{"compound": "BaSr2RhO5", "space_group": "Immm", "method": "r²SCAN", "a [angstrom]": 3.838, "lattice parameter b [angstrom]": 5.991, "lattice constant c [angstrom]": 11.82}
{"compound": "Y2RuFe3", "space_group": "P63/mmc", "system": "Hf-for-Y substitution, 1 in 12", "method": "PBEsol", "a [angstrom]": 5.019, "lattice constant c [angstrom]": 8.529, "average distance from the dopant site to its 16 nearest neighbors [angstrom]": 2.974, "volume change per atom [%]": -0.858}
{"compound": "BaPtZn", "space_group": "P63/mmc", "system": "Rb-for-Ba substitution, 1 in 8", "method": "r²SCAN", "a [angstrom]": 4.412, "lattice constant c [angstrom]": 9.299, "average distance from the dopant site to its 12 nearest neighbors [angstrom]": 3.484, "volume change per atom [%]": 0.221}
{"compound": "Ba5Au2O8", "space_group": "I4/mmm", "system": "Zn-for-Au substitution, 1 in 4", "method": "r²SCAN", "a [angstrom]": 8.647, "lattice constant c [angstrom]": 6.996, "average distance from the dopant site to its 4 nearest neighbors [angstrom]": 1.973, "volume change per atom [%]": -0.573}
{"compound": "IrNiRhAl4", "space_group": "Amm2", "method": "r²SCAN", "a [angstrom]": 4.165, "lattice parameter b [angstrom]": 5.713, "lattice constant c [angstrom]": 8.384, "density [g/cc]": 7.687, "mean nearest-neighbor separation [angstrom]": 2.509, "average nearest-neighbor distance around Ni (CN = 12) [angstrom]": 2.641}
{"compound": "Cd2HgSe3", "space_group": "R3", "system": "Zn-for-Cd substitution (site 2 of 2), 1 in 8", "method": "r²SCAN", "a [angstrom]": 7.481, "lattice constant c [angstrom]": 21.18, "average distance from the dopant site to its 4 nearest neighbors [angstrom]": 2.479, "volume change per atom [%]": -2.006}
{"compound": "HfFePd6", "space_group": "P63/mmc", "system": "Au-for-Pd substitution (site 2 of 2), 1 in 24", "method": "r²SCAN", "a [angstrom]": 5.586, "lattice constant c [angstrom]": 9.043, "average distance from the dopant site to its 12 nearest neighbors [angstrom]": 2.802, "volume change per atom [%]": 0.515}
{"compound": "Ti3SnC", "space_group": "C2/m", "method": "r²SCAN", "a [angstrom]": 8.388, "lattice parameter b [angstrom]": 8.387, "lattice constant c [angstrom]": 4.306}
{"compound": "Li2NiCuO4", "space_group": "P2/m", "method": "r²SCAN", "a [angstrom]": 4.980, "lattice parameter b [angstrom]": 2.761, "lattice constant c [angstrom]": 5.042}
{"compound": "Co4NiSi5", "space_group": "P4/m", "system": "Ag-for-Ni substitution, 1 in 4", "method": "r²SCAN", "remark": "doubtful: the cells may differ in a second way, such as a distortion that only some of them made, so their differences needn't come from the stated change", "a [angstrom]": 6.391, "lattice constant c [angstrom]": 2.640, "average distance from the dopant site to its 14 nearest neighbors [angstrom]": 2.685, "volume change per atom [%]": 2.251}
{"compound": "Y4Ir3Au", "space_group": "P4/mmm", "method": "r²SCAN", "a [angstrom]": 3.395, "lattice constant c [angstrom]": 14.38}
{"compound": "Ta2Pt4Ni3", "space_group": "C2/m", "method": "r²SCAN", "a [angstrom]": 8.692, "lattice parameter b [angstrom]": 3.842, "lattice constant c [angstrom]": 8.046, "density [g/cc]": 17.29, "mean nearest-neighbor separation [angstrom]": 2.631, "interaxial angle β in the conventional cell [°]": 109.6}